1. a-SiO2 surface with OH coverage of 4.1 nm⁻², etch step (*O)2SiF2 + H(g) → (*O)SiF2• + *OH (H• breaking the Si-O back bond, from the O side; once the site has reacted with 1 HF), at a site with one Si that starts bonded to F at 1.57, F at 1.58, O at 1.60 and O at 1.61 Å, whose 1.61 Å bond breaks, 1.45 nm² cell: rev-vdW-DF2//r2SCAN+rVV10 (remark: not checked against measurements; one patch of a glass that a learned potential made; one site of one small amorphous model; the surface is metastable, as it has a lower form) adsorption energy before reaction (negative if bound) -0.11 eV
2. CoCp2 adsorbed on bare Ta(110), coverage 0.81 per nm², reacted: split into CoC10H9 (on Ta) and H (on Ta), 3 Co-C and 2 C-H bonds opened and 1 Co-H bond formed: rev-vdW-DF2 (remark: the same calculation in r2SCAN+rVV10 missed its lab check; other products may be lower) reactive adsorption energy from the gas (negative if exothermic) -5.05 eV
3. amorphous In-Ga mixed oxide with a molar In-to-Ga ratio of 1:1, O atom (of a hydroxyl; neighbours Ga at 1.98 Å (which has 5 O), In at 2.03 Å (4 O); H at 0.990 Å; 0.99 Å from the defect) at interstitial H (charge +1; as a hydroxyl; nearest metals In at 2.4 Å, Ga at 2.4 Å, Ga at 2.5 Å, In at 2.6 Å and In at 3.8 Å): DFT-r2SCAN (remark: not checked against measurements; a learned potential made the glass; without the cell's charged background, about 0.2 eV higher per unit of positive charge; with the core hole its sign may differ) initial-state O 1s binding-energy shift (relative to its element's mean in the defect-free film) 0.98 eV, initial-state O 1s binding-energy shift (relative to the same atom without the defect) 0.83 eV
4. Cl on O's site in amorphous In-Ga-Zn oxide (In:Ga:Zn = 2:2:1), charge +1, as a chloride ion, with Cl bonded to Zn at 2.48 Å, In at 2.97 Å, In at 2.99 Å: DFT-r2SCAN (remark: a learned potential made the glass) highest harmonic wavenumber of the defect's atoms, with the host held 195 cm-1, Bader charge of that Cl -0.70 e
5. h-boron nitride (P63/mmc, hexagonal), Be substitutional on B complexed with a C substitutional on N, at the measured lattice, charge +1, spin 1/2, about Cs symmetry, nucleus: N with 2 B at 1.46 Å and 1 Be at 1.67 Å, with the most spin, mean of 2 alike: DFT-HSE06 principal ¹⁴N hyperfine value (smallest in size) 4.54 MHz, principal ¹⁴N hyperfine value (middle in size) 4.77 MHz, principal ¹⁴N hyperfine value (largest in size) 74.9 MHz, core-polarization part of the isotropic ¹⁴N hyperfine coupling -23.5 MHz
6. gaseous CF2BrI, name: bromodifluoroiodomethane: G0W0@ωB97X-D3(BJ)//ωB97X-D3(BJ) binding energy of occupied level 1 (counted from the highest, with levels of like energy grouped) 10.3 eV, binding energy of occupied level 2 (counted from the highest, with levels of like energy grouped) 10.6 eV, binding energy of occupied level 3 (counted from the highest, with levels of like energy grouped) 11.7 eV, binding energy of occupied level 4 (counted from the highest, with levels of like energy grouped) 12.6 eV, binding energy of occupied level 5 (counted from the highest, with levels of like energy grouped) 15.2 eV, binding energy of occupied level 6 (counted from the highest, with levels of like energy grouped) 15.9 eV
7. a-InGaZnO (In:Ga:Zn = 1:3:6), H atom (neighbours Ga at 1.67 Å (which has 3 O), Ga at 1.68 Å (3 O); nearest O at 2.65 and 2.77 Å) at an O vacancy holding two H (charge 0; as two H on metals; the missing O was bonded to 2 Ga and 1 Zn; nearest metals Ga at 1.8 Å, Ga at 1.9 Å, Zn at 2.5 Å, Ga at 2.6 Å and Zn at 3.2 Å): HSE06 on r2SCAN geometries (remark: such values missed their lab check, which had only other elements; a learned potential made the glass) quadrupole coupling C_Q of ²H 0.088 MHz, field-gradient asymmetry η 0.25
8. the gas-phase ligand exchange TaH3I2 + AlH3 → TaH4I + AlH2I: collision-limit rate theory on CCSD(T)//ωB97X-D3(BJ) (remark: not checked against measurements; no saddle was found, and the real rate may be far lower; one step's saddle wasn't found in DFT; the pair may be trapped as a complex) log10 of an upper bound on the rate constant in cm³ molecule⁻¹ s⁻¹ (100 °C, high-pressure limit) -16.6, log10 of an upper bound on the rate constant in cm³ molecule⁻¹ s⁻¹ (200 °C, high-pressure limit) -14.8, log10 of an upper bound on the rate constant in cm³ molecule⁻¹ s⁻¹ (300 °C, high-pressure limit) -13.7, log10 of an upper bound on the rate constant in cm³ molecule⁻¹ s⁻¹ (400 °C, high-pressure limit) -12.8
9. amorphous In-Ga mixed oxide with a molar In-to-Ga ratio of 2:1, O atom (neighbours Ga at 1.89 Å (which has 5 O), Ga at 1.98 Å (5 O), In at 2.12 Å (5 O)), defect-free, quenched sample 6: HSE06 ΔSCF on r2SCAN geometries (remark: not checked against measurements; a learned potential made the glass) core-level O 1s binding-energy shift (relative to its element's mean in the defect-free film) -0.04 eV
10. GaSb (F-43m), in shear on (110) along [001], other stresses relaxed: DFT-r2SCAN (remark: not checked against measurements) engineering shear strain at the peak stress 29.5 %
11. 5-layer stack of H-MoTe2 in AbA BcB CaC AbA CaC stacking, sites lettered from the bottom, anions in capitals: r2SCAN+rVV10 (remark: not checked against measurements) interlayer binding energy (per interface) 21.65 meV/Å², electrostatic potential step (vacuum above minus below) -107.5 mV, out-of-plane 2D polarization (positive upward) -0.952 pC/m
12. perovskite BaTiO3 with 1 Bi for Ba and 1 Li for Ba in 8 formula units, lowest arrangement found, stress-free, space group P4mm: DD-PBE0 on r2SCAN+rVV10 geometries (remark: not checked against measurements) theoretical band gap 3.46 eV
13. gas-phase reaction B(CH3)3 + HBr → BBr(CH3)2 + CH4: PBE0-D3(BJ)//ωB97X-D3(BJ) reaction enthalpy at 298 K -88.9 kJ/mol
14. supported Sn_3 cluster on 1L SnS2 (1T polytype), lowest form found, unreacted with the surface: rev-vdW-DF2 (remark: the same calculation in r2SCAN+rVV10 missed its lab check) binding energy per atom against isolated adatoms (positive if bound) -0.02 eV, energy to detach one atom as an isolated adatom 0.14 eV
15. Mo (Im-3m), randomly placed Ru atoms on Mo sites, 3.0 per 100 lattice sites, atoms at rest, averaged over directions: PBEsol + Kubo-Greenwood residual resistivity 7.3 μΩ cm, residual resistivity per defect concentration 2.4 μΩ cm per % of sites
16. 1T-HfS2 (P-3m1), Ba on Hf's site, in the growth that favours it most, with chemical potentials relative to the elements of -5.23 eV for Ba and -5.1 eV for Hf: r2SCAN+rVV10 with HSE06 band edges (remark: not converged with the cell's size; a lower state may be missing; not checked against measurements) formation energy with Fermi level at valence band top (charge -1) 4.63 eV
17. step HCl* → Cl* + H* on the Al-terminated RuAl(100) surface with a Cl precoverage of 5.6 nm⁻², 1.07 nm² cell: optB88-vdW//rev-vdW-DF2 (remark: the same calculation in rev-vdW-DF2 missed its lab check on clean surfaces' barriers; the search may have missed a lower arrangement of the layer) reverse activation barrier from the separately adsorbed products 1.45 eV
18. formation of CO2* and adsorbed atomic carbon from CC(O)O* on ruthenium (10-15) precovered with O at an areal density of 14.8 at./nm², 1.35 nm² cell: harmonic transition-state theory on r2SCAN+rVV10//rev-vdW-DF2 (remark: the same calculation in rev-vdW-DF2 missed its lab check on clean surfaces' barriers; the layer rearranges into a higher form than its reference, and a lower one may exist; the search may have missed a lower arrangement of the layer) log10 of the forward rate constant in s⁻¹ (200 °C) 7.8, log10 of the forward rate constant in s⁻¹ (300 °C) 8.9, log10 of the forward rate constant in s⁻¹ (400 °C) 9.7
19. Al-site S at the [1-10] symmetric tilt Σ3 (112) grain boundary in CsCl-type IrAl, one solute atom per 0.88 nm²: DFT-PBEsol (remark: not checked against measurements) segregation energy from a substitutional site in bulk IrAl (negative if bound) (most stable site) -1.12 eV
20. polar Pca2₁ phase of HfO2 with 3.12 cat.% Sr and 6.25 cat.% Nb, stress-free, one quasi-random Hf29Nb2SrO64 cell, uniform polarization reversal with oxygen crossing the cation planes, through Pbcm: DFT (LDA) (remark: not checked against measurements) switching barrier 150.5 meV per formula unit, energy of the reversed state relative to the start, with the dopants left in place -0.6 meV per formula unit, spontaneous polarization (half the charge switched along c) 66.8 μC/cm²
21. an O vacancy near the interface of amorphous Al2O3 on amorphous InGaZnO4, 1.2 Å into the amorphous Al2O3 from interface 1: DFT-r2SCAN (remark: one site in one model; one charge is only metastable; the defect moves or rebonds away from this site; includes a wider rearrangement of the stack; a lower structure may be missing; the same calculation in HSE06 missed its lab check) transition level above valence band of amorphous InGaZnO4 (+2/+1) 3.30 eV, transition level above valence band of amorphous InGaZnO4 (+2/0) 2.41 eV
22. Sr-Nb co-doped m-HfO2 (P21/c), 6.25 cat% Sr and 12.5 cat% Nb, stress-free, one quasi-random Hf26Nb4Sr2O64 cell: r2SCAN+rVV10 (remark: not checked against measurements) shortest edge of the pseudocubic cell 5.112 Å, middle edge of the pseudocubic cell 5.202 Å, longest edge of the pseudocubic cell 5.259 Å
23. GaN(11-20) surface without adsorbates, reaction Mg(C5H5)2(g) → MgC5H5* + C5H5* (dissociative adsorption; MgC5H5 goes to the Ga atom and C5H5 to the N atom) at two top atoms that face each other across a trough (bare Ga and bare N), 1.14 nm² cell: r2SCAN+rVV10 zero-point correction to the adsorption energy before reaction -0.01 eV
24. α-quartz GeO2 (P3121), Al on Ge's site next to N on O's site, charge +1, C1 symmetry, atom: the defect's N, with 1 O, 1 Ge and 1 Al as neighbours: DFT-r2SCAN single-atom (Einstein) wavenumber (stiffest axis, with all other atoms held) 918 cm-1, single-atom (Einstein) wavenumber (middle axis, with all other atoms held) 645 cm-1, single-atom (Einstein) wavenumber (softest axis, with all other atoms held) 365 cm-1